Calculated properties

formula & system & theory & remark & result \\
\hline
the reaction SiH2F2* → SiHF2* + H* on Rh(111) & - & harmonic transition-state theory on rev-vdW-DF2 & this method missed its lab check on barriers; it probably has a faster way to split; no saddle was found on the path; a reactant or product has no intact minimum & common logarithm of the rate constant of the back reaction in s⁻¹ per site, at 300 °C and unit coverages 1.4 \\
Br* + Si$_{2}$H$_{6}$* → HBr* + SiH$_{3}$SiH$_{2}$* on Si-terminated TaSi$_{2}$(10-12) & - & harmonic transition-state theory on RPBE//rev-vdW-DF2 & - & common logarithm of the rate constant of the back reaction in s⁻¹ per site, at 300 °C and unit coverages 9.3 \\
the reaction MoCp(NH)* + H* → Mo(NH)* + CpH* on Mo/N-terminated β-Mo2N(001) & - & harmonic transition-state theory on optB88-vdW//rev-vdW-DF2 & the same calculation in rev-vdW-DF2 missed its lab check on barriers; the program warned about an electronic state; the saddle is only one stage's, and another may be higher; the barrier may be too low, as DFT didn't follow the whole path; DFT didn't follow the whole path; the saddle is mainly another motion than the bond's breaking & common logarithm of the rate constant of the back reaction in s⁻¹ per site, at 300 °C and unit coverages 3.1 \\
elementary step CH$_{3}$OH* + F* → CH$_{3}$O* + HF* on Ru(0001) & - & harmonic transition-state theory on r²SCAN+rVV10//rev-vdW-DF2 & the same calculation in rev-vdW-DF2 missed its lab check on barriers & common logarithm of the rate constant of the back reaction in s⁻¹ per site, at 300 °C and unit coverages 11.8 \\
reaction Co(tmeda)* → Co(CH3N(CH2)CH2CH2N(CH3)CH3)* + H* on Al/Co-terminated CoAl(110) & tmeda: tetramethylethylenediamine & harmonic transition-state theory on RPBE//rev-vdW-DF2 & the program warned about an electronic state & common logarithm of the rate constant of the back reaction in s⁻¹ per site, at 300 °C and unit coverages 6.1 \\
MoF$_{4}$* dissociation to MoF$_{3}$* + F* at the (111) surface of molybdenum & - & harmonic transition-state theory on r²SCAN+rVV10//rev-vdW-DF2 & the same calculation in rev-vdW-DF2 missed its lab check on barriers; no saddle, as the path falls straight to the products; a reactant or product has no intact minimum & common logarithm of the rate constant of the back reaction in s⁻¹ per site, at 300 °C and unit coverages 5.2 \\
elementary step SiH$_{3}$SiH* + * → SiH$_{3}$* + SiH* on tetragonal MoSi$_{2}$(112) with Si termination & - & harmonic transition-state theory on rev-vdW-DF2 & this method missed its lab check on barriers; the surface itself rearranges & common logarithm of the rate constant of the back reaction in s⁻¹ per site, at 300 °C and unit coverages 3.9 \\
Al(C$_{2}$H$_{5}$)$_{3}$I* + Cu* → Al(C$_{2}$H$_{5}$)$_{2}$I* + Cu(C$_{2}$H$_{5}$)* on Al-terminated θ-CuAl$_{2}$(001) & - & harmonic transition-state theory on RPBE//rev-vdW-DF2 & the saddle is only one stage's, and another may be higher; DFT didn't follow the whole path; further bonds break past the saddle & common logarithm of the rate constant of the back reaction in s⁻¹ per site, at 300 °C and unit coverages 2.0 \\
the reaction CH3C(CH3)NC* → CH3C(CH2)NC* + H* on Ni/Si-terminated NiSi(111) precovered with 13.0 Si per nm² & 1.16 nm² cell & harmonic transition-state theory on RPBE//rev-vdW-DF2 & the surface itself rearranges & common logarithm of the rate constant of the back reaction in s⁻¹ per site, at 300 °C and unit coverages 3.3 \\
the reaction AlBr2* → AlBr* + Br* on Al-terminated Al3Ta(110) & - & harmonic transition-state theory on RPBE//rev-vdW-DF2 & the surface itself rearranges & common logarithm of the rate constant of the back reaction in s⁻¹ per site, at 300 °C and unit coverages 11.9 \\
dissociation of adsorbed CH$_{3}$NH$_{2}$ into CH$_{3}$NH* and H* on Al-terminated RuAl(100) & - & harmonic transition-state theory on r²SCAN+rVV10//rev-vdW-DF2 & the same calculation in rev-vdW-DF2 missed its lab check on barriers & common logarithm of the rate constant of the back reaction in s⁻¹ per site, at 300 °C and unit coverages 4.2; log10 of the reaction probability per incident gas molecule at 300 °C -1.5 \\
splitting of chemisorbed SiHCl$_{3}$ into adsorbed SiCl$_{3}$ and a hydrogen adatom on Si-terminated C54-type TiSi$_{2}$(111) & - & harmonic transition-state theory on rev-vdW-DF2 & this method missed its lab check on barriers; an earlier saddle may be higher; only an estimate, as no saddle converged & common logarithm of the rate constant of the back reaction in s⁻¹ per site, at 300 °C and unit coverages 6.3; log10 of the reaction probability per incident gas molecule at 300 °C -0.7 \\
SiHBr(ads) → SiH(ads) + Br(ads) on Si-terminated tetragonal WSi$_{2}$(112) & - & harmonic transition-state theory on rev-vdW-DF2 & this method missed its lab check on barriers & common logarithm of the rate constant of the back reaction in s⁻¹ per site, at 300 °C and unit coverages 8.3 \\
the reaction Ir(acac)3* → Ir(CH3C(O)CC(CH3)O)(acac)2* + H* on Ir(111) precovered with 23.6 B per nm² & 1.61 nm² cell, acac: acetylacetonate & harmonic transition-state theory on optB88-vdW//rev-vdW-DF2 & the same calculation in rev-vdW-DF2 missed its lab check on clean surfaces' barriers; the surface itself rearranges; the layer rearranges into a higher form than its reference, and a lower one may exist; the search may have missed a lower arrangement of the layer & common logarithm of the rate constant of the back reaction in s⁻¹ per site, at 300 °C and unit coverages -26.5 \\
conversion of Al(N(CH3)2)2* and TiI4* to Al(N(CH3)2)2I* and TiI3* on aluminum-terminated γ-TiAl(110) & - & harmonic transition-state theory on optB88-vdW//rev-vdW-DF2 & the same calculation in rev-vdW-DF2 missed its lab check on barriers; the program warned about an electronic state; close to its periodic image, so may depend on the cell's size & common logarithm of the rate constant of the back reaction in s⁻¹ per site, at 300 °C and unit coverages 1.0 \\
the reaction CNH2* → NH2* + C* on Si-terminated NbSi2(10-12) & - & harmonic transition-state theory on optB88-vdW//rev-vdW-DF2 & the same calculation in rev-vdW-DF2 missed its lab check on barriers & common logarithm of the rate constant of the back reaction in s⁻¹ per site, at 300 °C and unit coverages -2.8 \\